First-principles data

* ScCsO$_{2}$ in P4/nmm, #129: r2SCAN density 4.50 g/cm³, energy above competing phases 18 meV/atom, cohesive energy 5.50 eV/atom
* Fe$_{3}$Pa in P6$_{3}$/mmc, #194: r2SCAN formation energy 0.17 eV per atom
* AlPtSc in Pnma, #62: r²SCAN, from the Fermi surface mean plasma frequency 3.74 eV
* AlLiO$_{2}$ in I-42d, #122: r2SCAN shear modulus 60 GPa, Young's modulus 150 GPa
* La$_{5}$Sr$_{2}$O$_{3}$N$_{4}$ in I4/mmm, #139, (001) surface plane: r²SCAN+rVV10 work function 2.39 eV
* wurtzite-derived Zn$_{2}$SbN$_{3}$: r2SCAN volume 12.9 Å³ per atom
* NiSr$_{3}$As$_{2}$S$_{2}$ in Cmcm, #63: r2SCAN formation energy -1.40 eV per atom
* TiNdO$_{2}$N in P2$_{1}$2$_{1}$2$_{1}$, #19, F$_{\mathrm{O}}$ center: derived from HSE06+D3, and from a hydrogen-like model (on r²SCAN's band mass), and from the study of a defect (r²SCAN, against HSE06's band edges) formation energy of the ionised donor at the conduction-band bottom 1.58 eV
* CuPt-ordered InGaP2 in R3m: r²SCANh calculated band gap 1.60 eV [experiment: band gap = 1.85 eV (CuPt-ordered, 298 K, ordered alloy, smallest gap observed)]
* CaRaSiO$_{4}$ in Pnma, #62: r2SCAN bulk modulus 88 GPa
* Zr27O11 in P321: r2SCAN shear modulus 67 GPa, Young's modulus 176 GPa
* MgScB$_{3}$ in R-3m, #166: r²SCAN+rVV10 bulk modulus 139 GPa
* CaCN$_{2}$ in P6$_{3}$/mmc, #194: r²SCAN+rVV10 shear modulus 15 GPa, Young's modulus 43 GPa
* In$_{2}$Mg$_{4}$CuAgS$_{8}$ in Pm, #6: HSE06 calculated band gap 2.54 eV
* Ni$_{5}$Co in P4/mmm, #123: r2SCAN volume 10.5 Å³ per atom
* LaRhSe3 in Pnma: r2SCAN net magnetic moment 0.00 μB per atom